First-principles data

Task: estimate the r2SCAN+rVV10 result for a regular Hf-O bond near the interface of orthorhombic Hf0.5Zr0.5O2(100) on amorphous SiO2 (0.2 Å into the orthorhombic Hf0.5Zr0.5O2 from interface 1, total charge 0, reaction: Hf-O + H2 → Hf-H + H-O) (remark: one path at one site in one model; not checked against measurements).
Answer: relative energy of the initial state (zero: separated neutral site and H2 gas molecule) -0.16 eV, energy of the transition state with respect to the neutral site plus free H2 2.29 eV and energy of the final state with respect to the neutral site plus free H2 0.38 eV

Task: estimate the r2SCAN+rVV10 result for normal Zn-O bond near the interface of a-HfO2 on a-InGa3Zn2O8 (0.2 Å into the amorphous InGa3Zn2O8 from interface 2, total charge 0, reaction: Zn-O + H2 → Zn-H + H-O) (remark: one path at one site in one model; not checked against measurements).
Answer: relative energy of the initial state (zero: separated neutral site and H2 gas molecule) 1.28 eV, energy of the transition state with respect to the neutral site plus free H2 1.40 eV and energy of the final state with respect to the neutral site plus free H2 0.67 eV

Q: What does HISS give for a regular Si-O bond near the interface of SiO2 on Si(001) (0.7 Å into the amorphous SiO2 from interface 1, total charge 0, reaction: among the atoms of Si-O + H2, a step that breaks H-H and forms Si-H and O-H) (remark: one path at one site in one model; not checked against measurements)?
A: The relative energy of the initial state (zero: separated neutral site and H2 gas molecule) is 0.30 eV and the energy of the final state with respect to the neutral site plus free H2 is 2.03 eV.

Q: What does r²SCAN give for a regular Si-O bond near the interface of SiO2 on the polar faces of 4H-SiC (1.7 Å into the amorphous SiO2 from interface 1, the Si face, (0001), of 4H-SiC against SiO2, total charge 0, reaction: Si-O + H2 → Si-H + H-O) (remark: one path at one site in one model; not checked against measurements)?
A: The relative energy of the initial state (zero: separated neutral site and H2 gas molecule) is 0.66 eV, the energy of the transition state with respect to the neutral site plus free H2 is 3.70 eV and the energy of the final state with respect to the neutral site plus free H2 is 2.56 eV.

Task: estimate the r²SCAN result for normal Al-O bond near the interface of a-Al2O3 on a-InGaZnO4 (0.1 Å into the amorphous InGaZnO4 from interface 1, total charge 0, reaction: Al-O + H2 → Al-H + H-O) (remark: one path at one site in one model; the bonds that change differ from those named; not checked against measurements).
Answer: relative energy of the initial state (zero: separated neutral site and H2 gas molecule) 0.48 eV and energy of the final state with respect to the neutral site plus free H2 2.16 eV

Task: estimate the HSE result for V_O near the a-HfO2/a-InGaZn4O7 interface (6.7 Å into the amorphous InGaZn4O7 from interface 1, total charge 0, reaction: the O vacancy + H2 → 2 H on its cations) (remark: one path at one site in one model; not checked against measurements).
Answer: relative energy of the initial state (zero: separated neutral site and H2 gas molecule) 0.55 eV, energy of the transition state with respect to the neutral site plus free H2 2.03 eV and energy of the final state with respect to the neutral site plus free H2 1.31 eV

Task: estimate the RPBE result for V_O near the a-HfO2/a-In3GaZn2O8 interface (2.8 Å into the amorphous In3GaZn2O8 from interface 2, total charge 0, reaction: the O vacancy + H2 → 2 H on its cations) (remark: one path at one site in one model; not checked against measurements).
Answer: relative energy of the initial state (zero: separated neutral site and H2 gas molecule) 1.26 eV, energy of the transition state with respect to the neutral site plus free H2 2.01 eV and energy of the final state with respect to the neutral site plus free H2 0.85 eV

Q: What does r²SCAN give for normal Hf-O bond near the interface of a-HfO2 on a-Al2O3 (1.3 Å into the amorphous HfO2 from interface 1, total charge 0, reaction: Hf-O + H2 → Hf-H + H-O) (remark: one path at one site in one model; the bonds that change differ from those named; not checked against measurements)?
A: The relative energy of the initial state (zero: separated neutral site and H2 gas molecule) is 1.23 eV, the energy of the transition state with respect to the neutral site plus free H2 is 1.36 eV and the energy of the final state with respect to the neutral site plus free H2 is 0.60 eV.

Q: What does r²SCAN give for normal In-O bond near the interface of a-Al2O3 on a-In3GaZn2O8 (1.7 Å into the amorphous In3GaZn2O8 from interface 1, total charge 0, reaction: In-O + H2 → In-H + H-O) (remark: one path at one site in one model; may include a change elsewhere in the stack; not checked against measurements)?
A: The relative energy of the initial state (zero: separated neutral site and H2 gas molecule) is 0.88 eV and the energy of the transition state with respect to the neutral site plus free H2 is 1.39 eV.

Q: What does HSE give for normal In-O bond near the interface of a-HfO2 on a-In2O3 (0.5 Å into the amorphous In2O3 from interface 1, total charge 0, reaction: among the atoms of In-O + H2, a step that breaks In-O, In-O, In-O, In-O, In-O, In-O and H-H and forms In-O, In-O, In-O, In-H, In-H, In-O, In-O, In-O and O-H) (remark: one path at one site in one model; may include a change elsewhere in the stack; not checked against measurements)?
A: The relative energy of the initial state (zero: separated neutral site and H2 gas molecule) is 1.14 eV and the energy of the final state with respect to the neutral site plus free H2 is 0.29 eV.

Q: What does HSE give for normal Hf-O bond near the interface of a-HfO2 on a-InGaZnO4 (2.3 Å into the amorphous HfO2 from interface 1, total charge 0, reaction: Hf-O + H2 → Hf-H + H-O) (remark: one path at one site in one model; not checked against measurements)?
A: The relative energy of the initial state (zero: separated neutral site and H2 gas molecule) is 1.40 eV, the energy of the transition state with respect to the neutral site plus free H2 is 1.77 eV and the energy of the final state with respect to the neutral site plus free H2 is 1.32 eV.

Q: What does HSE give for normal In-O bond near the interface of a-Al2O3 on a-InGaZn4O7 (2.0 Å into the amorphous InGaZn4O7 from interface 2, total charge 0, reaction: In-O + H2 → In-H + H-O) (remark: one path at one site in one model; not checked against measurements)?
A: The relative energy of the initial state (zero: separated neutral site and H2 gas molecule) is 0.63 eV, the energy of the transition state with respect to the neutral site plus free H2 is 1.29 eV and the energy of the final state with respect to the neutral site plus free H2 is 0.65 eV.

Q: What does HSE give for V_O near the a-Al2O3/a-InGa3Zn2O8 interface (1.3 Å into the amorphous Al2O3 from interface 2, total charge 0, reaction: the O vacancy + H2 → 2 H on its cations) (remark: one path at one site in one model; not checked against measurements)?
A: The relative energy of the initial state (zero: separated neutral site and H2 gas molecule) is 1.12 eV, the energy of the transition state with respect to the neutral site plus free H2 is 1.43 eV and the energy of the final state with respect to the neutral site plus free H2 is -0.22 eV.

Task: estimate the r²SCAN result for V_O near the a-SiO2/a-InGaZnO4 interface (0.8 Å into the amorphous InGaZnO4 from interface 1, total charge 0, reaction: among the atoms of the O vacancy + H2, a step that breaks Ga-H, In-O, In-O, In-Si and O-H and forms Ga-H, In-O, In-O and Si-H) (remark: one path at one site in one model; not checked against measurements).
Answer: relative energy of the initial state (zero: separated neutral site and H2 gas molecule) -0.42 eV and energy of the final state with respect to the neutral site plus free H2 -0.70 eV

Q: What does HSE give for an O vacancy near the interface of amorphous Al2O3 on bixbyite In2O3(001) (1.1 Å into the amorphous Al2O3 from interface 2, total charge 0, reaction: the O vacancy + H2 → 2 H on its cations) (remark: one path at one site in one model; an end point may not be fully relaxed; may include a change elsewhere in the stack; not checked against measurements)?
A: The relative energy of the initial state (zero: separated neutral site and H2 gas molecule) is 0.74 eV and the energy of the final state with respect to the neutral site plus free H2 is -0.56 eV.

Task: estimate the HISS result for V_O near the a-HfO2/a-SiO2 interface (0.8 Å into the amorphous SiO2 from interface 1, total charge 0, reaction: the O vacancy + H2 → 2 H on its cations) (remark: one path at one site in one model; the bonds that change differ from those named; may include a change elsewhere in the stack; not checked against measurements).
Answer: relative energy of the initial state (zero: separated neutral site and H2 gas molecule) 0.08 eV, energy of the transition state with respect to the neutral site plus free H2 2.94 eV and energy of the final state with respect to the neutral site plus free H2 0.95 eV

Q: What does RPBE give for normal Si-Si bond near the interface between Si(001) and Si4O5N2 (1.0 Å into the Si from interface 1, total charge 0, reaction: Si-Si + H2 → Si-H + H-Si) (remark: one path at one site in one model; not checked against measurements)?
A: The relative energy of the initial state (zero: separated neutral site and H2 gas molecule) is 0.19 eV, the energy of the transition state with respect to the neutral site plus free H2 is 2.39 eV and the energy of the final state with respect to the neutral site plus free H2 is 0.84 eV.

Task: estimate the HISS result for an O vacancy near the interface of SiO2 on the polar faces of GaN (3.0 Å into the amorphous SiO2 from interface 1, the Ga face, (0001), of GaN against SiO2, total charge 0, reaction: Si-Si + H2 → Si-H + H-Si) (remark: one path at one site in one model; may include a change elsewhere in the stack; not checked against measurements).
Answer: relative energy of the initial state (zero: separated neutral site and H2 gas molecule) 0.07 eV, energy of the transition state with respect to the neutral site plus free H2 2.94 eV and energy of the final state with respect to the neutral site plus free H2 -0.14 eV